Simulation summary

According to HSE06, tetragonal ordered TlBr0.75Cl0.25 (P4/mmm, No. 123) has a computed minimum direct energy gap of 2.49 eV.
At the HSE06 level, hexagonal KAs4O6I (P6/mmm, No. 191) shows a computed minimum direct energy gap of 4.09 eV.
At the HSE06+D3 level, orthorhombic Ba2InSbSe5 (Cmc21, No. 36) shows a computed minimum direct energy gap of 2.10 eV, a density of 5.85 g/cc and an energy above the convex hull of competing phases of -16 meV atom⁻¹. Experiment gives Ba2InSbSe5 (orthorhombic) a density of 5.65 g/cm³ (153 K, calculated from X-ray cell).
According to r2SCAN, tetragonal sodium trihydroxozincate (P42bc, No. 106) has a computed minimum direct energy gap of 3.92 eV.
At the HSE06 level, tetragonal Rb2CoH5 (P4/mmm, No. 123) shows a computed minimum direct energy gap of 3.12 eV.
According to PBEsol, TlGe2SbSe6 (P1) has a computed minimum direct energy gap of 1.29 eV.
According to HSE06, orthorhombic ordered Ba0.5Sr0.5O (Pmmn, No. 59) has a computed minimum direct energy gap of 3.63 eV, a density of 5.58 g/cc and an energy above the convex hull of competing phases of 22 meV atom⁻¹.
At the rev-vdW-DF2 level, monoclinic PbSc2Br4Cl4 (C2/m, No. 12) shows a computed minimum direct energy gap of 2.10 eV.
At the HSE06 level, orthorhombic NaHoTi2O6 (Pmc21, No. 26) (remark: 4f levels left out) shows a computed minimum direct energy gap of 4.59 eV.
At the HSE06 level, orthorhombic tin(II) chloride fluoride (Pnma, No. 62) shows a computed minimum direct energy gap of 4.31 eV.
At the HSE06 level, trigonal Bi3SI7 (P3m1, No. 156) shows a computed minimum direct energy gap of 2.73 eV.
According to r2SCAN, rhombohedral LiCu3Sn3O8 (R-3m, No. 166) has a computed minimum direct energy gap of 0.74 eV.